At the BLYP level, AgSbS2 in Pnma (remark: doubtful: it includes the strain energy of another functional's geometry) shows a formation energy of -0.1 eV/atom. Experimentally, AgSbS2 (phase not stated) has a formation enthalpy of -103 kJ/mol (298 K, EMF).
According to r²SCAN+D3(BJ), NbS₂IBr in P-1 has a formation energy of -1.1 eV/atom.
According to RPA@r²SCAN, TiVGaAl in Pmmm has a formation energy of -0.4 eV/atom.
At the r2SCAN level, Cs2KInI4 in P2/m shows a formation energy of -1.5 eV/atom.
According to rev-vdW-DF2, ordered PtSe₀.₇₅S₁.₂₅ in Pm has a formation energy of -0.5 eV/atom.
At the vdW-DF-C09 level, BaAuGe3 in I4mm shows a formation energy of -0.6 eV/atom.
At the HSE06 level, CdV2O6 in Amm2 shows a formation energy of -2.1 eV/atom.
According to BEEF-vdW, HfZrTiTe6 in P312 has a formation energy of -0.8 eV/atom.